DFT (r2SCAN) gives α-Mn-type Re₂₄Ti₅ (NSP calculation) a formation energy per atom of -0.26 eV per atom.
DFT (r2SCAN) predicts that Sc2Zr17Cu6Ga3Si25S4 (Amm2) has a magnetic moment of 0.00 Bohr magnetons per atom.
r2SCAN+rVV10 predicts that the (111) surface of NiIn4 (Cmce) (no spin) has a specific surface energy of 0.79 J m-2.
DFT (r2SCAN) gives N₂₈O₄Zr₂₃ (P4̄3m) (NSP calculation) a V/N of 13.9 A^3/atom.